Simulation summary

## GeIn₃SbSe₇ (#156), neutral Ge-on-In antisite defect (site 2 of 3), 36-atom cell, from the pure elements
DFT-LDA results
remark: doubtful: it includes the strain energy of another functional's geometry
formation energy E_f: 1.21 eV

## SnTiS₄ (110) surface (#74), 5.0 Å film
r2SCAN meta-GGA results
ionization potential: 6.23 eV